Computed values

With AM05, we obtain for CdLuAsS [R3m, #160] (remark: without LO-TO splitting) a highest zone-center phonon frequency of 280 cm⁻¹.
With HSE06 hybrid DFT, we obtain for Na7SbO6 [R3] a calculated band gap of 3.5 eV.
Calculations on PdNiGaAl [P4mm, #99] with MS0 yield a formation energy of -0.7 eV per atom.
With GGA-PBEsol, we obtain for La$_4$Rh$_4$AgAu [C2/m, #12] a density of 9.368 g/cm³, a mean distance to the nearest neighbour of 2.765 Å, a lattice constant a of 7.936 Å, a lattice constant b of 7.705 Å, a lattice constant c of 7.630 Å and a β of the conventional cell of 104.9 °.
Calculations on NiCu [Pm$\bar{3}$m, #221] with DFT-LDA yield a net magnetic moment of 0.1 μB per atom.
Calculations on PbZn3Se4 [R3m] with SCAN yield a hole mass (harmonic mean over directions) of 0.542 m_e.
Calculations on Al2WO6 [P-31m] (at 2.5 GPa) with B3PW91 yield a calculated smallest direct gap of 4.606 eV.
With GGA-PBEsol, we obtain for ordered Si$_{0.25}$Ge$_{0.75}$ [R3m, #160] (biaxial ε$_∥$ = -1.5%, (0001) plane) a lowest optical phonon at the zone centre (negative if imaginary) of 53.07 cm⁻¹.
With HSE06 hybrid DFT, we obtain for LuTaN$_2$ [P6$_3$/mmc, #194] (remark: without LO-TO splitting) a highest zone-center phonon frequency of 696 cm⁻¹.
Calculations on Sr2Ga3Al [Cm] with GGA-PBEsol yield a lowest optical phonon at the zone centre (negative if imaginary) of 90.72 cm⁻¹, an electron-phonon coupling constant λ of 0.199 and an electrons' mean free path at 300 K of 15.07 nm.
With HSE03+SOC, we obtain for TiTaCr$_4$ [F$\bar{4}$3m, #216] (biaxial ε$_∥$ = -2%, (110) plane) a calculated band gap of 0.0 eV.
Calculations on C$_3$BrN [P2$_1$/m, #11] with HSE06+D3 yield a calculated band gap of 4.9 eV.
Calculations on LiSr$_2$CuO$_4$ [P4/mmm, #123] with SevenNet-l3i5 (machine-learned potential) yield a volume of 13 Å³ per atom.
Calculations on LiCa$_2$Mg$_3$Au$_6$ [Cmmm, #65] with r2SCAN meta-GGA yield a formation energy of -0.6 eV per atom.
Calculations on AgIn$_3$As$_2$S$_2$ [P$\bar{4}$m2, #115] (under an applied pressure of 3 GPa) with optPBE-vdW yield a lowest optical phonon at the zone centre (negative if imaginary) of 22.14 cm⁻¹.
Calculations on Y$_2$IrSi$_2$ [P4/mbm, #127] with GGA-PBEsol (remark: without LO-TO splitting) yield a highest zone-center phonon frequency of 407 cm⁻¹.
Calculations on AgCuVSO$_3$ [P1, #1] with GGA-PBEsol yield a density of 4.639 g/cm³, a mean distance to the nearest neighbour of 1.880 Å, a lattice constant a of 5.050 Å, a lattice constant b of 5.055 Å and a mean distance from the Cu site to its 3 nearest neighbours of 1.955 Å.
Calculations on W2Ti2S7Se [P3m1] with r²SCAN+D3(BJ) (remark: without LO-TO splitting) yield a highest zone-center phonon frequency of 427 cm⁻¹.
With r2SCAN meta-GGA, we obtain for LaAu2Zn2B [P4/mmm] a formation energy of -0.2 eV per atom.
With GGA-PBEsol, we obtain for HgBe$_3$S$_3$Se [R3m, #160] an elastic Debye temperature of 376.7 K.
With r2SCAN meta-GGA, we obtain for ordered CaAuAs$_{0.25}$P$_{0.75}$ [Imm2, #44] a formation energy of -1.0 eV per atom.
With HSE06 hybrid DFT, we obtain for Ti$_7$Ge [Pm$\bar{3}$, #200] (in the V$_7$Ge lattice) a calculated band gap of 0.0 eV.
With r²SCAN+D3(BJ), we obtain for ordered In$_{0.25}$Ga$_{0.75}$Te$_{0.75}$S$_{0.25}$ [P3m1, #156] a volume of 29 Å³ per atom.
With HSE06 hybrid DFT, we obtain for InBr$_2$Cl [P1, #1] a calculated band gap of 4.0 eV.